## NaAlS2 in Pna2_1, orthorhombic
r²SCAN results
density ρ: 2.07 g/cm^3
decomposition energy (negative if stable): 7 meV per atom
cohesive energy of the solid: 4.06 eV per atom

## YHfNbO6 in Cc, monoclinic
GGA-PBE results
density ρ: 6.92 g/cm^3
decomposition energy (negative if stable): 46 meV per atom
cohesive energy of the solid: 7.26 eV per atom

## MoMn3B4 in Imm2
r²SCAN results
density ρ: 7.02 g/cm^3
decomposition energy (negative if stable): 26 meV per atom
cohesive energy of the solid: 5.47 eV per atom
total density of states (TDOS) at EF: 0.34 per eV per atom

## Ti3Ge in Cmcm, orthorhombic
r²SCAN results
density ρ: 5.60 g/cm^3
decomposition energy (negative if stable): 47 meV per atom
cohesive energy of the solid: 4.94 eV per atom
total density of states (TDOS) at EF: 0.61 per eV per atom

## WCl4 in Fdd2, orthorhombic
r2SCAN+U+rVV10 results
density ρ: 4.51 g/cm^3
decomposition energy (negative if stable): 45 meV per atom
measured: WCl4 (orthorhombic): density = 4.624 g/cm³

## Ba5O3I4 in Imm2, orthorhombic
r2SCAN+rVV10 results
density ρ: 5.11 g/cm^3
decomposition energy (negative if stable): 51 meV per atom
cohesive energy of the solid: 4.64 eV per atom

## MgIn2Te4 in I-42m, tetragonal
r2SCAN+rVV10 results
density ρ: 5.15 g/cm^3
decomposition energy (negative if stable): 109 meV per atom
cohesive energy of the solid: 2.94 eV per atom
measured: density = 5.39 g/cm³ (β-Cu2HgI4 type)

## Nd2ReO5 in I4/m, tetragonal
r²SCAN results
density ρ: 8.00 g/cm^3
decomposition energy (negative if stable): -36 meV per atom

## CoCl2 in I-42d, tetragonal
r2SCAN+rVV10 results
density ρ: 3.04 g/cm^3
cohesive energy of the solid: 3.56 eV per atom
measured: CoCl2 (R-3m): cohesive energy = 3.42 eV per atom (heats of formation); CoCl2 (hexagonal, R-3m): density = 3.36 g/cm³ (298 K)

## Mn3GaAs in P4/nmm, tetragonal
GGA-PBE results
density ρ: 7.43 g/cm^3
decomposition energy (negative if stable): 39 meV per atom
cohesive energy of the solid: 3.58 eV per atom
total density of states (TDOS) at EF: 0.58 per eV per atom

## Cu3Mg(OH)6Cl2 in P-3m1, trigonal
r2SCAN+rVV10 results
density ρ: 3.39 g/cm^3
decomposition energy (negative if stable): -20 meV per atom
cohesive energy of the solid: 3.90 eV per atom

## colquiriite LiCaAlF6
r²SCAN results
density ρ: 3.00 g/cm^3
decomposition energy (negative if stable): -19 meV per atom
cohesive energy of the solid: 5.26 eV per atom
measured: density = 2.99 g/cm³ (trigonal, 300 K)